pyrrole adsorbed on α-cristobalite SiO2(101) with 2.4 OSiMe3 and 2.4 OH per nm² (intact molecule, surface coverage 0.61 nm^-2) was studied in r2SCAN+rVV10 (remark: one of several forms of this termination), where its q_ads (Bader, net) equals 0.01 e and its adsorption-induced change in vacuum level, ΔE_vac equals 0.23 eV. COH on the (111) surface of molybdenum was studied in rev-vdW-DF2, where its total net Bader charge summed over the adsorbate atoms equals -1.03 e, its Δφ on adsorption at 1.2 nm² per adsorbate equals 0.01 eV and its highest-frequency harmonic mode of the adsorbate equals 3309 cm⁻¹. Within rev-vdW-DF2, SiCl4 on Si-terminated tetragonal MoSi2(112) with 12.1 preadsorbed O atoms per nm² (in-plane cell area 1.24 nm²) (remark: the surface itself rearranges; the layer has a lower arrangement that the search missed; may include a further rebuilding of the surface) is found to have a total net Bader charge summed over the adsorbate atoms of 0.02 e, a ΔΦ_ads of -0.31 eV and a highest-frequency harmonic mode of the adsorbate of 605 cm⁻¹. Within rev-vdW-DF2, CCHC on the (211) surface of iridium is found to have a total net Bader charge summed over the adsorbate atoms of -0.61 e, a Δφ on adsorption at 1.09 nm² per adsorbate of -0.20 eV and a highest-frequency harmonic mode of the adsorbate of 3075 cm⁻¹. Within r2SCAN+rVV10, PH3 on the fluorinated (001) surface of monoclinic HfO2 carrying 7.6 bridging F atoms per nm² (intact molecule, surface coverage 0.95 nm^-2) (remark: one of several forms of this termination; the surface is metastable, as it has a lower form) is found to have a q_ads (Bader, net) of 0.12 e and an adsorption-induced change in vacuum level, ΔE_vac of -0.73 eV. Within rev-vdW-DF2, atomic H adsorbed on Rh(211) precovered with 7.5 O per nm² (1.07 nm² cell) is found to have a total net Bader charge summed over the adsorbate atoms of -0.11 e, a ΔΦ_ads of 0.13 eV and a highest-frequency harmonic mode of the adsorbate of 1360 cm⁻¹. Within rev-vdW-DF2, atomic P adsorbed on Ni-terminated δ-Ni2Si(100) (axes b < a < c) (remark: the surface itself rearranges) is found to have a total net Bader charge summed over the adsorbate atoms of -0.46 e, a Δφ on adsorption at 1.05 nm² per adsorbate of 0.09 eV and a highest-frequency harmonic mode of the adsorbate of 316 cm⁻¹. Me-amd adsorbed on Al/Ni-terminated NiAl(110) precovered with 4.9 CN per nm² (1.64 nm² cell, Me-amd: N,N'-dimethylacetamidinate) was studied in rev-vdW-DF2, where its total net Bader charge summed over the adsorbate atoms equals -0.79 e, its ΔΦ_ads equals -0.80 eV and its highest-frequency harmonic mode of the adsorbate equals 3086 cm⁻¹. Within rev-vdW-DF2, ZrCpCl adsorbed on Si-terminated ZrSi2(021) (axes c < a < b) is found to have a total net Bader charge summed over the adsorbate atoms of 0.48 e, a Δφ on adsorption at 0.92 nm² per adsorbate of -0.74 eV and a highest-frequency harmonic mode of the adsorbate of 3156 cm⁻¹. tmm adsorbed on Ru(10-11) (tmm: trimethylenemethane) was studied in rev-vdW-DF2, where its total net Bader charge summed over the adsorbate atoms equals -0.52 e, its Δφ on adsorption at 0.93 nm² per adsorbate equals -0.70 eV and its highest-frequency harmonic mode of the adsorbate equals 3032 cm⁻¹. Within r2SCAN+rVV10, thiophene adsorbed on bare Cu(111) (coverage 1.14 per nm², intact) is found to have a q_ads (Bader, net) of 0.04 e and a change in work function on adsorption (ΔΦ) of -1.04 eV. Mo(CO)6 adsorbed on bare rutile TiO2(110) (coverage 0.87 per nm², intact) was studied in r2SCAN+rVV10, where its q_ads (Bader, net) equals 0.03 e and its adsorption-induced change in vacuum level, ΔE_vac equals -0.69 eV. Within r2SCAN+rVV10, Co(EtCp)2 adsorbed on hydroxylated α-Al2O3(0001), with 15.3 bridging OH per nm² (intact molecule, surface coverage 0.73 nm^-2) is found to have a q_ads (Bader, net) of 0.01 e, an adsorption-induced change in vacuum level, ΔE_vac of 0.03 eV and an absolute value of the Hirshfeld magnetic moment on the adsorbate of 0.98 μ_B. Within r2SCAN+rVV10, TiCl4 on clean CoSi2(111) with a Si-Co-Si trilayer termination (intact molecule, surface coverage 0.91 nm^-2) (remark: at best metastable, as a reacted form is lower in r2SCAN+rVV10) is found to have a q_ads (Bader, net) of -0.69 e and a change in work function on adsorption (ΔΦ) of 0.08 eV. Ti(HCl)CpNCl adsorbed on N/Ti-terminated TiN(100) was studied in rev-vdW-DF2 (remark: some starts fell apart, so it may be short-lived), where its total net Bader charge summed over the adsorbate atoms equals -0.82 e, its Δφ on adsorption at 1.07 nm² per adsorbate equals 0.18 eV and its highest-frequency harmonic mode of the adsorbate equals 3147 cm⁻¹. Within r2SCAN+rVV10, W(CO)6 on Si(100)-(2×1) with each dimer atom capped by a single Cl (intact molecule, surface coverage 0.85 nm^-2) is found to have a q_ads (Bader, net) of -0.03 e and an adsorption-induced change in vacuum level, ΔE_vac of -0.02 eV. SiH3SiH/IrSi(011), Si-terminated, axes b < a < c was studied in rev-vdW-DF2 (remark: some starts fell apart, so it may be short-lived), where its total net Bader charge summed over the adsorbate atoms equals 0.66 e, its Δφ on adsorption at 1.57 nm² per adsorbate equals -0.09 eV and its highest-frequency harmonic mode of the adsorbate equals 2142 cm⁻¹. Within rev-vdW-DF2, CH3N(C)CH2CNCH2 adsorbed on Co(0001) is found to have a total net Bader charge summed over the adsorbate atoms of -0.93 e, a Δφ on adsorption at 0.85 nm² per adsorbate of -1.54 eV and a highest-frequency harmonic mode of the adsorbate of 3064 cm⁻¹. Within r2SCAN+rVV10, TiCl4 on clean Ta-terminated θ-TaN(0001) (intact molecule, surface coverage 1.12 nm^-2) (remark: partly dissociated, with a bond stretched by over 18%; the surface is metastable, as it has a lower form; at best metastable, as a reacted form is lower in r2SCAN+rVV10) is found to have a q_ads (Bader, net) of -1.49 e, a change in work function on adsorption (ΔΦ) of 0.02 eV and an absolute value of the Hirshfeld magnetic moment on the adsorbate of 0.93 μ_B. GeH4 adsorbed on monolayer MoS2 (freestanding) (intact molecule, surface coverage 0.72 nm^-2) was studied in r2SCAN+rVV10, where its q_ads (Bader, net) equals 0.00 e and its adsorption-induced change in vacuum level, ΔE_vac equals -0.01 eV. XeF2 on clean monoclinic ZrO2(-111) (intact molecule, surface coverage 0.75 nm^-2) was studied in r2SCAN+rVV10 (remark: at best metastable, as a reacted form is lower in r2SCAN+rVV10), where its q_ads (Bader, net) equals 0.00 e and its adsorption-induced change in vacuum level, ΔE_vac equals -0.30 eV. Hf(NEt2)4 adsorbed on amorphous Si3N4 with 4.3 NH2 and 4.3 NH per nm² (intact molecule, surface coverage 0.43 nm^-2) was studied in r2SCAN+rVV10 (remark: one small patch, and a learned potential made the glass; the surface is metastable, as it has a lower form), where its q_ads (Bader, net) equals 0.00 e and its adsorption-induced change in vacuum level, ΔE_vac equals 0.07 eV.